Calculated properties

CFCOH* → CFCO* + H* on Cu(111) / harmonic transition-state theory on rev-vdW-DF2 (remark: this method missed its lab check on barriers) / lg(k_fwd/s⁻¹) at 200 °C: 0.3 / lg(k_fwd/s⁻¹) at 300 °C: 2.6 / lg(k_fwd/s⁻¹) at 400 °C: 4.2 / log10 of the site-normalized backward rate constant in s⁻¹ at unit coverages, 300 °C: 4.3 / log10 of the reactive sticking coefficient at 300 °C: 0.0
the reaction NHNH* → 2 NH* on Rh(111) / harmonic transition-state theory on r2SCAN+rVV10//rev-vdW-DF2 (remark: the same calculation in rev-vdW-DF2 missed its lab check on barriers; the slab's lower magnetic state isn't used) / lg(k_fwd/s⁻¹) at 200 °C: 5.1 / lg(k_fwd/s⁻¹) at 300 °C: 6.5 / lg(k_fwd/s⁻¹) at 400 °C: 7.4 / log10 of the site-normalized backward rate constant in s⁻¹ at unit coverages, 300 °C: -9.8 / log10 of the reactive sticking coefficient at 300 °C: 0.0
reaction Al(CH3CH(CH2)CH3)(Cp)* → Al(CH3CH(CH2)CH3)* + (Cp)* on Al-terminated RuAl(100) / harmonic transition-state theory on r2SCAN+rVV10//rev-vdW-DF2 (remark: the same calculation in rev-vdW-DF2 missed its lab check on barriers) / lg(k_fwd/s⁻¹) at 200 °C: 5.2 / lg(k_fwd/s⁻¹) at 300 °C: 6.8 / lg(k_fwd/s⁻¹) at 400 °C: 7.9 / log10 of the site-normalized backward rate constant in s⁻¹ at unit coverages, 300 °C: 10.3
dissociation step *CH₃CCHC(CH₃)O → *CH₃C(CH)O + *CH₃C on the (110) facet of CoAl terminated by both Al and Co / harmonic transition-state theory on optB88-vdW//rev-vdW-DF2 (remark: the same calculation in rev-vdW-DF2 missed its lab check on barriers) / lg(k_fwd/s⁻¹) at 200 °C: 8.9 / lg(k_fwd/s⁻¹) at 300 °C: 9.7 / lg(k_fwd/s⁻¹) at 400 °C: 10.3 / log10 of the site-normalized backward rate constant in s⁻¹ at unit coverages, 300 °C: 2.7